Computed values

## Fe3Pt7 in P4/mmm
r²SCAN results
mass per unit volume: 17.54 g cm⁻³
signed distance to the hull of all other phases (positive above): 1 meV/atom
crystal binding energy relative to isolated atoms: 5.68 eV/atom
density of states at the Fermi energy: 0.61 per eV per atom